Calculated properties

- TaNb5 [P-3m1]: LDA density of states within about 0.4 eV of the Fermi level 1.422 states/eV per atom
- VRh [Cmmm]: r2SCAN density of states within about 0.4 eV of the Fermi level 0.752 states/eV per atom
- Li2Au2Ni [P4/mmm], SL with (m, n) = (1, 1): r2SCAN (remark: doubtful: the average over energy may be far from the value at the Fermi level itself, and can even change the other way) density of states within about 0.4 eV of the Fermi level 0.506 states/eV per atom
- ZrRu2Ge2 [I4/mmm]: HSE06 density of states within about 0.4 eV of the Fermi level 0.281 states/eV per atom
- ordered Zr2Te0.25Se0.5S0.25 [P2/m], SL with (m, n) = (2, 2): PBEsol density of states within about 0.4 eV of the Fermi level 0.575 states/eV per atom
- ordered ScHf0.5Zr0.5N2 [P4/mmm], SL with (m, n) = (2, 2): optB88-vdW density of states within about 0.4 eV of the Fermi level 0.224 states/eV per atom
- Na2TiCrSe4 [P2/m]: LAK density of states within about 0.4 eV of the Fermi level 0.326 states/eV per atom, spin polarisation near the Fermi level 98.74 %, largest spin moment on one atom 3.291 μB
- NiAuCuIn [P4_2/mmc]: HSE06 density of states within about 0.4 eV of the Fermi level 0.288 states/eV per atom
- ordered Zr0.5Ti0.5Ni2 [Cmmm]: rSCAN density of states within about 0.4 eV of the Fermi level 0.855 states/eV per atom
- Pt2CuIn [I4/mmm]: TM density of states within about 0.4 eV of the Fermi level 0.290 states/eV per atom
- YSn [Cmcm]: optB88-vdW density of states within about 0.4 eV of the Fermi level 0.578 states/eV per atom
- TaSeS [R3m], 2 + 2 superlattice: r2SCAN+D3(BJ) density of states within about 0.4 eV of the Fermi level 0.619 states/eV per atom
- TiN [P-62m]: vdW-DF3-opt2 density of states within about 0.4 eV of the Fermi level 0.679 states/eV per atom
- HfV2P [Cmcm]: r2SCAN-L density of states within about 0.4 eV of the Fermi level 0.559 states/eV per atom
- ordered Mo3Mg0.5Cd0.5 [Pm-3], SL with (m, n) = (1, 1): r2SCAN (remark: doubtful: the average over energy may be far from the value at the Fermi level itself, and can even change the other way) density of states within about 0.4 eV of the Fermi level 0.528 states/eV per atom
- Sr2LiAgIn4Sn2 [Amm2], SL with (m, n) = (1, 1): PBEsol density of states within about 0.4 eV of the Fermi level 0.251 states/eV per atom
- C11b Cr2Al: PBEsol density of states within about 0.4 eV of the Fermi level 0.771 states/eV per atom, shear modulus (Hill average) 103.3 GPa, elastic constant C11 363.9 GPa, elastic constant C12 129.3 GPa, elastic constant C13 128.0 GPa, elastic constant C33 303.9 GPa
- ZrPt [Cmcm]: HSE12s density of states within about 0.4 eV of the Fermi level 0.394 states/eV per atom
- ZrTiNb4Cd2 [Pmmm], 2 + 2 superlattice: r2SCAN+D3(BJ)-ATM density of states within about 0.4 eV of the Fermi level 1.106 states/eV per atom
- NbWGa [I4mm]: PBEsol density of states within about 0.4 eV of the Fermi level 0.486 states/eV per atom
- ordered HfTa0.5Nb0.5Mn2 [P4/mmm], SL with (m, n) = (1, 1): PBEsol density of states within about 0.4 eV of the Fermi level 0.840 states/eV per atom, spin polarisation near the Fermi level -17.96 %, largest spin moment on one atom 0.300 μB
- LiCoIrSi [F-43m], 1 + 1 superlattice: rMS-RPBEl density of states within about 0.4 eV of the Fermi level 0.378 states/eV per atom
- Hf2AuIn [I4/mmm]: SOGGA density of states within about 0.4 eV of the Fermi level 0.827 states/eV per atom
- ordered Zr0.5Ti0.5Si [Pmn2_1]: r2SCAN density of states within about 0.4 eV of the Fermi level 0.340 states/eV per atom